First-principles data

## ZrSnS4 (C2/m), sheet, 1 layer
rVV10 results
EA: 5.49 eV